Simulation summary

Task: estimate the rev-vdW-DF2 result for H adatom on Ru(0001) precovered with 3.9 N atoms per nm² (surface cell area 1.02 nm²) (remark: the search may have missed a lower arrangement of the layer).
Answer: shortest bond from adsorbate H to surface Ru 1.88 Å